DFT results

According to r²SCAN+rVV10, a freestanding ZrO2 membrane with (011) faces and 3 cation layers, derived from the monoclinic P21/c polymorph (nothing adsorbed on either face) (remark: not checked against measurements) has a magnitude of the cation off-centring relative to the anions, parallel to the surface, at the centre of the film of 0.062 angstrom and an abs. OOP polar displacement, cations vs. anions, film center of 0.000 angstrom.

At the r²SCAN+rVV10 level, a free-standing (210) film of 3 cation layers cut from antipolar orthorhombic (Pbca) Hf0.5Zr0.5O2 (indexed on a 10.0 × 5.2 × 5.1 Å cell, Hf and Zr in alternate planes, bare) (remark: not checked against measurements; it may have no barrier to the lower form; only metastable) shows a magnitude of the cation off-centring relative to the anions, parallel to the surface, at the centre of the film of 0.088 angstrom and an abs. OOP polar displacement, cations vs. anions, film center of 0.086 angstrom.

At the r²SCAN+rVV10 level, an isolated Al2O3(001) slab of 3 cation layers built from the θ phase (C2/m) (indices defined for lattice constants 11.8, 2.9, 5.6 Å, nothing adsorbed) (remark: not checked against measurements) shows a magnitude of the cation off-centring relative to the anions, parallel to the surface, at the centre of the film of 0.027 angstrom and an abs. OOP polar displacement, cations vs. anions, film center of 0.025 angstrom.

At the r²SCAN+rVV10 level, a freestanding Ga2O3 membrane with (010) faces and 7 cation layers, taken from the β polymorph (C2/m) (indices defined for lattice constants 12.2, 3.0, 5.8 Å, nothing adsorbed) (remark: not checked against measurements; it may have no barrier to the lower form; only metastable) shows a magnitude of the cation off-centring relative to the anions, parallel to the surface, at the centre of the film of 0.034 angstrom and an abs. OOP polar displacement, cations vs. anions, film center of 0.027 angstrom.